formula & symmetry & system & theory & remark & result \\
\hline
amorphous InGaZnO_x (In/Ga/Zn molar ratio 4/2/3) & - & Zn atom (bonded to 5 O; 3.66 Å from the defect) at interstitial H (charge +1; as a hydroxyl; nearest metals Zn at 2.3 Å, In at 2.4 Å, Ga at 2.5 Å, Zn at 2.7 Å and In at 3.0 Å) & HSE06 on r²SCAN geometries & such values missed their lab check; a learned potential made the glass; includes a lasting rearrangement of the glass; the sign means little, as η is near 1 & C_Q (e²qQ/h) of ⁶⁷Zn -7.0 MHz \\
cyclo[C(CHCH$_{2}$)CHCHCHCHCH]* + O* → cyclo[C(CHCH)CHCHCHCHCH]* + OH* on Mo(110) & - & - & harmonic transition-state theory on RPBE//rev-vdW-DF2 & - & lg(k$_{f}$/s⁻¹) at 200 °C, site-normalised, unit coverages -1.2; lg(k$_{f}$/s⁻¹) at 300 °C, site-normalised, unit coverages 1.3; lg(k$_{f}$/s⁻¹) at 400 °C, site-normalised, unit coverages 3.1; log₁₀(k_−1/s⁻¹), reverse step, per site with θ = 1 for each reacting adsorbate, T = 300 °C 8.6 \\
OH-terminated amorphous Al$_{2}$O$_{3}$ (7.2 OH nm⁻²) & - & reaction [C8H17S]* + MoO2Cl2 → Cl* + [C8H17S]MoO2Cl at a full inhibitor layer of 1-octanethiol (bound by OctSH + OH* → C8H17S* + H2O; 4.5 per nm²), 10 Pa gas pressure, 1.11 nm² cell & transition-state theory on optB88-vdW//r²SCAN+rVV10 & not checked against measurements; from a constrained structure, not a true saddle; one patch of a glass that a learned potential made; the slab has a lower form; the top may be a constrained point on the way into the layer; with estimated vibrations & Arrhenius E$_{a}$ of the reaction from the adsorbed state at 400 °C 0.40 eV; lg(k/s⁻¹) for the reaction starting from the adsorbed state, 400 °C 9.2; log10 of the reverse rate constant in s⁻¹ at 400 °C 6.9; base-10 logarithm of the reactive sticking coefficient, 400 °C -4.5 \\
SiI3 adsorbed on Co/Si-terminated CoSi2(110) & - & - & RPBE//rev-vdW-DF2 & the same calculation in rev-vdW-DF2 missed its lab check; some starts fell apart, so it may be short-lived & reaction energy to form it from the gases HI, SiH$_{4}$ and H$_{2}$ -2.49 eV \\
zinc-blende AlAs & F-43m & O on As's site, charge +1, O relaxed off the site & PBEsol & - & smallest eigenvalue of the on-site force-constant matrix of O 4.9 eV/Å²; intermediate principal on-site spring constant k$_{mid}$ of oxygen 10.3 eV/Å²; largest eigenvalue of the on-site force-constant matrix of O 10.3 eV/Å² \\
bare m-WO$_{3}$(001) surface & - & ordered monolayer of the alcohol C4H10O (R-OH → RO* + H*, R = butyl, H* on a surface anion), grafting density 1.84 molecules/nm², 1 per simulation cell & optB88-vdW on rev-vdW-DF2 geometries & not checked against measurements; protons moved, so the layer isn't quite the equation's product & monolayer formation energy per molecule from the uncoated substrate and the vapor (negative values favorable) -1.63 eV \\
gas-phase reaction ZrCl3(NC4H8) → ZrCl3 + NC4H8 & - & NC4H8: pyrrolidino & PBE0-D3(BJ) & - & interatomic distance from zirconium to the nitrogen atom of the leaving ligand in the reactant 1.968 Å; sum of Wiberg-Mayer bond orders to the leaving ligand 1.16; relaxed force constant of the breaking bond 356 N/m; net charge on the dissociating ligand in the undissociated reactant from Bader analysis -0.43 e; D$_{e}$ to unrelaxed fragments 404 kJ/mol \\
gas-phase dissociative electron attachment e⁻ + AlMe2(NMe2) → AlMe(NMe2) + CH3⁻ & - & - & PBE0-D3(BJ)//ωB97X-D3(BJ) & not checked against measurements & thermochemical threshold E$_{th}$(0 K) 3.49 eV \\
ScSn2 & I41/amd & r2SCAN structure & r²SCAN + SOC + Boltzmann transport with a constant mean free path & the same calculation in r2SCAN missed its lab check; so anisotropic that a polycrystal's value can lie far from the mean & ordinary R$_{H}$ at 295 K (H ∥ a, low-field limit, negative if electron-like) -1.50 ×10⁻¹⁰ m³/C; 295 K low-field ordinary Hall coefficient (B along c, electrons negative, holes positive) -0.395 ×10⁻¹⁰ m³/C; direction-averaged ordinary low-field Hall coefficient R$_{H}$ at 295 K (negative for electrons) -1.13 ×10⁻¹⁰ m³/C \\
zinc blende Ge$_{0.5}$Si$_{0.5}$ & - & Ge-site H, dopant-favourable growth limit, (Δμ_H, Δμ_Ge) = (-0.71, 0) eV with respect to the elements & r²SCAN with HSE06 band edges & not checked against measurements & E$_{f}$(q = +1, E$_{F}$ = E$_{VBM}$) 3.93 eV; E$_{f}$(q = 0, E$_{F}$ = E$_{VBM}$) 4.04 eV; E$_{f}$(q = -1, E$_{F}$ = E$_{VBM}$) 4.50 eV; E$_{f}$(q = -2, E$_{F}$ = E$_{VBM}$) 5.41 eV; E$_{f}$(q = -3, E$_{F}$ = E$_{VBM}$) 6.73 eV; defect formation energy with E$_{F}$ halfway between the VBM and CBM 3.96 eV \\
clean (0001) surface of ruthenium & - & Ru atom (in C10H9Ru; bonded to 8 C, and to 3 Ru of the surface) of reacted RuCp2 (split into C10H9Ru (on Ru) and H (on Ru)), coverage = 0.99/nm2 & r²SCAN on r²SCAN+rVV10 geometries & other products may be lower & Q$_{Bader}$ of Ru (ground state) 0.47 e; QTAIM charge of Ru in the presence of the core hole, including the hole's charge 0.15 e; Bader electron gain ΔN of the adsorbate in response to core ionization (overestimates the transferred charge) 1.00 \\
ScRu2 & P63/mmc & - & HSE06 & not checked against measurements; this method has a lower state, which isn't used & ρ₀λ product along a (constant mean free path approximation) 15.7 ×10⁻¹⁶ Ω m²; (ρ₀λ)_c, constant mean free path 6.90 ×10⁻¹⁶ Ω m²; direction-averaged ρ₀λ product (constant mean free path approximation) 11.0 ×10⁻¹⁶ Ω m² \\
germanium (100)-(2×1) surface, dimer dangling bonds each saturated by one H & - & reaction Ge-H* + SiMe3(NMe2) → Ge-NMe2* + SiHMe3 (ligand's swap with surface hydrogen), slab model with a 1.28 nm² lateral cell & r²SCAN+rVV10 & not checked against measurements & forward reaction barrier from the adsorbed state 1.54 eV; apparent barrier referenced to separated reactants 1.08 eV; backward barrier from the adsorbed products 1.02 eV; energetic span δE, max(E$_{j}$ − E$_{i}$) with state j after state i, desorption included 1.54 eV \\
initially bare monoclinic ZrO2(-111), after adsorbing 5.3 HBr per nm² & - & removal of one surface atom as ZrBr4(g), 1.33 nm² cell & HSE06//r²SCAN+rVV10 & not checked against measurements; a rebuilt layer, which a real surface needn't reach; an upper bound & removal energy of the most easily removed site found, with surface species providing any ligands 5.20 eV \\
monoclinic HfO$_{2}$($\bar{1}$11) fluorinated to 18.3 F atoms/nm² & - & O atom (bonded to H and C; donating an H bond to F) of intact adsorbed HCOOH, coverage = 0.76/nm2 & PBEsol ΔSCF on r²SCAN+rVV10 geometries & not checked against measurements; the surface is metastable, as it has a lower form; a bond of the surface opens & O 1s binding energy shift relative to O bonded to H and C in gas-phase HCOOH 0.10 eV \\
reaction Ti(N(CH3)2)(NH3)* → Ti(HN(CH3)2)(NH2)* on N/Ti-terminated TiN(100) & - & - & harmonic transition-state theory on RPBE//rev-vdW-DF2 & - & log10 of the forward rate coefficient in s⁻¹ at 200 °C 5.4; log10 of the forward rate coefficient in s⁻¹ at 300 °C 6.8; log10 of the forward rate coefficient in s⁻¹ at 400 °C 7.8; common logarithm of the rate constant of the back reaction in s⁻¹ at 300 °C 4.9 \\
BPSG oxide with atomic ratios B/Si = 3/14 and P/Si = 2/14 (simulation cell Si$_{28}$B$_{6}$P$_{4}$O$_{75}$) & - & reaction B-O + HCl → B-Cl + H-O of one molecule with one B-O bond, one scissile bond (1.37 Å, chosen for a low TS), attacked B center bound to 3 O, leaving-group O to 1 B and 1 Si at 118° to the scissile bond & transition-state theory on r²SCAN+rVV10 & not checked against measurements; the glass is a bond-switching model; the attacked bond doesn't fully break; no tunnelling or back reaction & log10(A/s⁻¹) at 900 °C (ZPE term included in A) 12.5 \\
amorphous InGaZnO_x (In/Ga/Zn molar ratio 10/1/1) & - & O atom (bonded to 3 In and 1 Ga; 3.21 Å from the defect) at interstitial H (charge +1; as a hydroxyl; nearest metals In at 2.5 Å, In at 2.6 Å, In at 2.8 Å, In at 2.9 Å and In at 2.9 Å) & r²SCAN & such values missed their lab check; a learned potential made the glass; the structure isn't a minimum in HSE06; includes a lasting rearrangement of the glass & C_Q(¹⁷O) 1.43 MHz; EFG tensor asymmetry 0.73 \\
ZrCl$_{4}$ on the fluorinated anatase TiO$_{2}$(101) surface, terminal F 5.2 nm⁻², bridging F 5.2 nm⁻² & - & not dissociated, surface concentration 0.86E14 cm-2 & HSE06-D3//r²SCAN+rVV10 & not checked against measurements & adsorption energy (negative if bound) -0.70 eV \\
the gas-phase protolysis MoF6 + CH3CH(CH3)OH → Mo(CH3CH(CH3)O)F5 + HF & - & - & ωB97X-D3(BJ) & - & Mo–O internuclear separation for the new bond in the first-listed product 1.78 Å; Mo-O Mayer BO (bond formed, product 1) 1.19; Hirshfeld atomic charge of molybdenum in product 1 1.08 e; H-F distance (new bond, second product) 0.93 Å; Mayer bond order (MBO) of the newly formed H–F bond in the second product 0.97 \\
unsupported ($\bar{1}$01) nanosheet comprising 16 cationic layers of m-Hf$_{0.5}$Zr$_{0.5}$O$_{2}$ (P21/c) & - & bare, with alternating planes of hafnium and zirconium & r²SCAN+rVV10 & not checked against measurements & cation layer 1 effective coordination number (layers numbered from the surface, mean of top and bottom) 4.9; cation layer 2 effective coordination number (layers numbered from the surface, mean of top and bottom) 6.8; cation layer 3 effective coordination number (layers numbered from the surface, mean of top and bottom) 6.7; cation layer 4 effective coordination number (layers numbered from the surface, mean of top and bottom) 6.8; cation layer 5 effective coordination number (layers numbered from the surface, mean of top and bottom) 6.8; cation layer 6 effective coordination number (layers numbered from the surface, mean of top and bottom) 6.8 \\
reaction HF + Si(OH)$_{2}$(NH$_{2}$)(NHSiH$_{3}$) → SiH$_{3}$(NH$_{2}$) + SiF(OH)$_{2}$(NH$_{2}$) in aqueous solution & - & 1 M undissociated species in pure water, implicit solvent only & DLPNO-CCSD(T)/CBS//B3LYP-D4 plus ωB97M-V/SMD solvation & checked against only a few measurements; the continuum hydrates HF too weakly & ΔG$_{rxn}$ at 25 °C -75.2 kJ/mol \\
SiMeCl3 adsorbed on a free monolayer of MoS2 & - & coverage 0.72 per nm², intact & RPBE-D3//r²SCAN+rVV10 & not checked against measurements & adsorption energy (negative if bound) -0.43 eV \\
IrAl & Pm$\bar{3}$m & S trapped at a vacancy of Al, S coordination: 6 Ir + 2 Al & r²SCAN & the real crystal is probably full of vacancies, unlike this ideal one & shortest S-Ir interatomic distance 2.31 Å; shortest S-Al interatomic distance 2.52 Å; S–vacancy distance (vacancy on the nearest ideal Al site) 0.59 Å \\
OH-terminated amorphous Ta$_{2}$O$_{5}$ (4.7 OH nm⁻²) & - & reaction Ru(tmm)(CO)3 → Ru(tmm)(CO)2* + CO (Ru(tmm)(CO)3 = tricarbonyl(trimethylenemethane)ruthenium) at a full inhibitor layer of trimethoxy(propyl)silane (bound by Si(nPr)(OMe)3 + H* → SiC5H13O2* + CH4O; 1.6 per nm²), 1.27 nm² of surface per supercell & HSE06-D3(BJ)//r²SCAN+rVV10 & not checked against measurements; an unconfirmed saddle; one patch of a glass that a learned potential made; the slab has a lower form & transition-state energy referenced to the reactants at infinite separation 1.04 eV; transition-state energy relative to the adsorbed state 1.78 eV; ΔE‡ shift of the TS level by the inhibitor (inhibited − uninhibited, best site on each) 0.39 eV \\
La in place of Ba at the 180° domain wall on (100) in tetragonal BaTiO3 & - & with a and b clamped to SrTiO3, charge +1, defect at (0, 0, 0) of the non-polar parent's cell, one defect per 65 Å² of wall, wall moving held flat & r²SCAN on r²SCAN+rVV10 geometries & not checked against measurements; the defect partly reverses its neighbours; uncorrected for its images' field, which can attract the wall & migration barrier for the domain-wall step through the defect, easier direction 0.215 eV; energy barrier for the DW to step through the point defect, hard direction of motion 0.306 eV; overall energy barrier for the domain wall to pass the defect, easier direction 0.313 eV; maximum cumulative energy rise as the domain wall passes the defect, harder direction 0.313 eV \\
GaP & - & Ga-site Tc, spin-polarized, total moment 1 μB at charge state +1 and 0 μB at charge state 0 & DD-r²SCAN & - & mass-weighted lattice relaxation ΔQ between the +1 and 0 charge states 0.98 amu^½ Å; largest single-atom relaxation between charge states +1 and 0 0.03 Å \\
the gas-phase dissociative ionization e⁻ + SnMe3(OMe) → SnMe3 + OCH3⁺ (rearranged) + 2 e⁻ & - & - & r²SCAN-D4//ωB97X-D3(BJ) & not checked against measurements & thermochemical threshold E$_{th}$(0 K) 10.70 eV \\
quartz (SiO$_{2}$) & P3$_{2}$21 & complex formed by Si-site Ga and the H interstitial, charge -1, spin 1/2, about C1 symmetry, nucleus: O with 1 Si at 1.57 Å and 1 Ga at 1.82 Å, 1.82 Å from the atom with the most spin & HSE06 & this charge is never the stable one & ¹⁷O principal hyperfine coupling constant (smallest in magnitude) -83.2 MHz; intermediate-magnitude principal value of the ¹⁷O hyperfine tensor -83.8 MHz; ¹⁷O HFC principal value A$_{ii}$ (greatest in magnitude) -114 MHz; core spin-polarisation contribution to A$_{iso}$(¹⁷O) 6.71 MHz \\
ordered Ga$_{0.125}$Al$_{0.875}$N & Cm & Al-site Cr, chemically ordered alloy, 4b site, 4 N neighbors, mean bond length 1.89 Å & r²SCAN & - & number of unpaired electrons (q = +3) 0.0; number of unpaired electrons (q = +2) 1; number of unpaired electrons (q = +1) 2; number of unpaired electrons (q = 0) 3; number of unpaired electrons (q = -1) 4; number of unpaired electrons (q = -2) 5 \\
the gas-phase dissociative ionization e⁻ + TiCl(NMe2) → Ti(NMe2) + Cl⁺ + 2 e⁻ & - & - & PBE0-D3(BJ)//ωB97X-D3(BJ) & not checked against measurements; a ground state's spin is unsure & thermochemical threshold E$_{th}$(0 K) 18.05 eV \\
amorphous In-Ga oxide (In:Ga = 1:1) & - & Ga atom (bonded to 5 O; 3.78 Å from the defect) at an O vacancy (charge 0; the missing O was bonded to 1 In and 2 Ga; nearest metals Ga at 1.5 Å, Ga at 1.6 Å, In at 2.3 Å, In at 3.5 Å and Ga at 3.6 Å) & HSE06 on r²SCAN geometries & such values missed their lab check; a learned potential made the glass; includes a lasting rearrangement of the glass & nuclear quadrupole coupling constant C_Q of ⁷¹Ga 13.7 MHz \\